{"compound": "ε-Fe₅Al₈", "system": "Hf replacing Al (Hf_Al) (12-fold site), site fraction 1/16", "method": "LAK", "average DOS within approximately ±0.4 eV of the Fermi level [states/eV per atom]": 0.483, "spin polarization P close to the Fermi level [%]": -34.63, "net spin magnetization integrated over the cell [μ_B]": 18.88, "maximum local spin moment [μ_B]": 2.455}
{"compound": "Ir3Co5", "space_group": "I4/mmm", "method": "GGA-PBEsol", "average DOS within approximately ±0.4 eV of the Fermi level [states/eV per atom]": 1.387, "spin polarization P close to the Fermi level [%]": -10.30, "maximum local spin moment [μ_B]": 1.655}
{"compound": "In₃N₂P", "space_group": "Cmc2₁, orthorhombic", "method": "HSE", "average DOS within approximately ±0.4 eV of the Fermi level [states/eV per atom]": 0.039}
{"compound": "Ge₂C", "space_group": "P2₁, monoclinic", "system": "neutral C vacancy defect (v_C) (site 2 of 2), supercell of 24 atoms", "method": "r²SCAN", "average DOS within approximately ±0.4 eV of the Fermi level [states/eV per atom]": 0.174}
{"compound": "MgTiFe₄", "space_group": "F4̄3m, cubic", "system": "Zn replacing Mg (Zn_Mg), site fraction 1/4", "method": "GGA-PBEsol", "remark": "doubtful", "average DOS within approximately ±0.4 eV of the Fermi level [states/eV per atom]": 0.806, "spin polarization P close to the Fermi level [%]": 5.56, "net spin magnetization integrated over the cell [μ_B]": 21, "maximum local spin moment [μ_B]": 1.610}
{"compound": "Hf₂Zn₂Ga", "space_group": "P4/mbm, tetragonal", "system": "Sn replacing Ga (Sn_Ga), site fraction 1/6", "method": "BEEF-vdW", "average DOS within approximately ±0.4 eV of the Fermi level [states/eV per atom]": 0.506}
{"compound": "CuPS", "space_group": "Pnma, orthorhombic", "system": "Te replacing P (Te_P), site fraction 1/8", "method": "MS1", "average DOS within approximately ±0.4 eV of the Fermi level [states/eV per atom]": 0.131}
{"compound": "Y₃RhAl₃Sn₂", "space_group": "P31m, trigonal", "system": "neutral Al-on-Y antisite (Al_Y), supercell of 27 atoms", "method": "r²SCAN", "average DOS within approximately ±0.4 eV of the Fermi level [states/eV per atom]": 0.350}
{"compound": "B2 IrAl", "space_group": "Pm3̄m, cubic", "system": "Sb replacing Al (Sb_Al), site fraction 1/16", "method": "optB88-vdW", "average DOS within approximately ±0.4 eV of the Fermi level [states/eV per atom]": 0.547}
{"compound": "Y₆P₅As", "space_group": "C2/m, monoclinic", "system": "neutral P vacancy defect (v_P) (site 1 of 3), supercell of 36 atoms", "method": "HSE12s", "average DOS within approximately ±0.4 eV of the Fermi level [states/eV per atom]": 0.152}
{"compound": "Y5Co2Pt", "space_group": "Fmmm", "method": "OFR2", "average DOS within approximately ±0.4 eV of the Fermi level [states/eV per atom]": 0.923}
{"compound": "Y6Ag4AlGa", "space_group": "I4/mmm", "method": "HSE", "average DOS within approximately ±0.4 eV of the Fermi level [states/eV per atom]": 0.495}
{"compound": "TiCo2Ni3Al4", "space_group": "P4mm", "system": "Zn substituting for Al (site 2 of 4), 25% Zn", "method": "vdW-DF2", "average DOS within approximately ±0.4 eV of the Fermi level [states/eV per atom]": 0.625}
{"compound": "Sr₃Mg₂In₉", "space_group": "C2/m, monoclinic", "system": "Ag replacing In (Ag_In) (8-fold site), site fraction 1/18", "method": "rev-vdW-DF2", "average DOS within approximately ±0.4 eV of the Fermi level [states/eV per atom]": 0.360}
{"compound": "LaZnSi", "space_group": "P63/mmc", "method": "MS1", "average DOS within approximately ±0.4 eV of the Fermi level [states/eV per atom]": 0.577}
{"compound": "ZrTa₂Al₄", "space_group": "I4/mmm, tetragonal", "system": "neutral Zr-on-Al antisite (Zr_Al), supercell of 28 atoms", "method": "BLYP", "average DOS within approximately ±0.4 eV of the Fermi level [states/eV per atom]": 0.545}
{"compound": "MgY₂N", "space_group": "P6₃/mmc, hexagonal", "method": "GGA-PBEsol", "average DOS within approximately ±0.4 eV of the Fermi level [states/eV per atom]": 0.852}
{"compound": "Ba₄AgZn₃", "space_group": "Pmm2, orthorhombic", "method": "WC", "average DOS within approximately ±0.4 eV of the Fermi level [states/eV per atom]": 0.843}
{"compound": "Mn₄BeSn₇", "space_group": "Cm, monoclinic", "system": "near configuration", "method": "HSE", "average DOS within approximately ±0.4 eV of the Fermi level [states/eV per atom]": 0.421, "spin polarization P close to the Fermi level [%]": -30.94, "net spin magnetization integrated over the cell [μ_B]": 27, "maximum local spin moment [μ_B]": 3.741}
{"compound": "MnAu₁₄Ge", "space_group": "Amm2, orthorhombic", "system": "neutral Au vacancy defect (v_Au) (site 6 of 7), supercell of 32 atoms", "method": "HSE", "average DOS within approximately ±0.4 eV of the Fermi level [states/eV per atom]": 0.297, "spin polarization P close to the Fermi level [%]": -3.50, "net spin magnetization integrated over the cell [μ_B]": 8.729, "maximum local spin moment [μ_B]": 4.554}
{"compound": "WMo", "space_group": "R3", "method": "DFT-LDA", "average DOS within approximately ±0.4 eV of the Fermi level [states/eV per atom]": 0.559}
{"compound": "Nb₂In", "space_group": "I4/mmm, tetragonal", "method": "DFT-LDA", "average DOS within approximately ±0.4 eV of the Fermi level [states/eV per atom]": 0.915}
{"compound": "Co₃GaAl₃", "space_group": "R3̄m, rhombohedral", "method": "HSE", "average DOS within approximately ±0.4 eV of the Fermi level [states/eV per atom]": 0.264, "spin polarization P close to the Fermi level [%]": 23.69, "maximum local spin moment [μ_B]": 0.573}
{"compound": "A15 Mo3Ge", "space_group": "Pm-3n", "system": "Sn substituting for Mo, 1 in 24", "method": "r²SCAN+SOC", "average DOS within approximately ±0.4 eV of the Fermi level [states/eV per atom]": 0.515}
{"compound": "Ir₅Co₇", "space_group": "Pmm2, orthorhombic", "system": "neutral Co vacancy defect (v_Co) (site 4 of 7), supercell of 48 atoms", "method": "GGA-PBEsol", "average DOS within approximately ±0.4 eV of the Fermi level [states/eV per atom]": 1.190, "spin polarization P close to the Fermi level [%]": -9.33, "net spin magnetization integrated over the cell [μ_B]": 46.56, "maximum local spin moment [μ_B]": 1.885}
{"compound": "1T-HfTe2", "space_group": "P-3m1", "system": "Sr substituting for Hf, 1 in 9", "method": "vdW-DF-C09", "average DOS within approximately ±0.4 eV of the Fermi level [states/eV per atom]": 0.294}
{"compound": "Sn₅Ge₂Si₅", "space_group": "P3m1, trigonal", "system": "neutral Ge-on-Sn antisite (Ge_Sn) (site 4 of 5), supercell of 36 atoms", "method": "r²SCAN", "average DOS within approximately ±0.4 eV of the Fermi level [states/eV per atom]": 0.069}
{"compound": "BaMg₂Ag₄", "space_group": "I4/mmm, tetragonal", "method": "AM05", "average DOS within approximately ±0.4 eV of the Fermi level [states/eV per atom]": 0.387}
{"compound": "Sn2Pt3S3Se7", "space_group": "P3m1", "system": "neutral Se vacancy (site 3 of 7), 45-atom cell", "method": "r²SCAN", "average DOS within approximately ±0.4 eV of the Fermi level [states/eV per atom]": 0.121}
{"compound": "Ta₄InC₂P", "space_group": "P6̄m2, hexagonal", "method": "GGA-PBEsol", "average DOS within approximately ±0.4 eV of the Fermi level [states/eV per atom]": 0.364}
{"compound": "V₃C₂", "space_group": "Cmcm, orthorhombic", "method": "HISS", "average DOS within approximately ±0.4 eV of the Fermi level [states/eV per atom]": 0.302}
{"compound": "Fe₁₁Co₂Pt₂Ni", "space_group": "Pmm2, orthorhombic", "system": "neutral Fe vacancy defect (v_Fe) (next to 8 Fe), supercell of 32 atoms", "method": "GGA-PBEsol", "average DOS within approximately ±0.4 eV of the Fermi level [states/eV per atom]": 0.932, "spin polarization P close to the Fermi level [%]": -56.45, "net spin magnetization integrated over the cell [μ_B]": 67.32, "maximum local spin moment [μ_B]": 2.860}